gas-phase reaction NbI5 + H2O2 → Nb(OOH)I4 + HI / PW6B95-D3(BJ)//ωB97X-D3(BJ) (remark: the same calculation in ωB97M-V missed its lab check on transition metals' reaction enthalpies) / ΔH_rxn at 298 K: -22.7 kJ mol⁻¹
ZrO2 in the tetragonal P42/nmc structure with Na replacing 6.25% of the cations, charge-balanced by vacancies on 4.69% of the O sites, 0 GPa, Zr30Na2O61 quasirandom supercell, single configuration / DFT-HSE06 (remark: the same calculation in r2SCAN+rVV10 missed its lab check; the tetragonal cell is distorted, and is tetragonal only on average) / ε_r^S (static, mean): 31.8 / smallest principal component of the clamped static dielectric tensor: 23.0 / second-largest principal static permittivity at constant strain: 30.7 / greatest principal value of the static relative permittivity tensor at zero strain change: 41.6
m-ZrO2 (P21/c), pinned to the (101) surface mesh of the polar phase at +1% biaxial strain, own lowest-energy film orientation / DFT-PBEsol (remark: not checked against measurements) / total energy difference with respect to the Pca2_1 ferroelectric film: 67.2 meV per formula unit
paraguanajuatite (Bi2Se3), zinc at the bismuth position, chemical potentials referenced to the elemental phases / rev-vdW-DF2 with HSE06 band edges (remark: not checked against measurements) / defect formation energy with E_F halfway between the VBM and CBM: 0.25 eV / ground-state defect charge for E_F − E_V = E_g/2: -1 e